{"formula": "PdFe2Y2", "sg": "I4/mmm", "xc": "a learned potential, on a structure that the potential relaxed and DFT didn't", "volume of the MLFF-optimized structure without DFT optimization [A^3/atom]": 19.66, "formation energy from a machine-learning potential on its own relaxed structure without DFT relaxation [eV per atom]": -0.128, "MLP-predicted formation energy with respect to competing phases for a structure relaxed by the MLP only, without DFT [meV atom⁻¹]": 274}
{"formula": "LiK2AsF6", "sg": "Pmmn", "xc": "DFT (r2SCAN)", "E_f [eV per atom]": -2.73}
{"formula": "NiFe2Y5", "sg": "P3m1", "xc": "DFT (r2SCAN)", "magnetic moment [μB/atom]": 0.40}
{"formula": "NiCa2LiN2", "sg": "P42/mnm", "xc": "DFT (PBEsol)", "bulk elastic modulus [GPa]": 83}
{"formula": "Sc2Te3", "sg": "R-3c", "xc": "DFT (r2SCAN)", "magnetic moment [μB/atom]": 0.00}
{"formula": "Te2SO3", "sg": "P21", "xc": "r2SCAN+rVV10", "E_f [eV per atom]": -0.86}
{"formula": "Fe2GeAs", "sg": "P-6m2", "xc": "DFT (r2SCAN)", "mean atomic volume [A^3/atom]": 14.9}
{"formula": "NiY2S5", "sg": "P21/m", "xc": "r2SCAN+rVV10", "magnetic moment [μB/atom]": 0.00}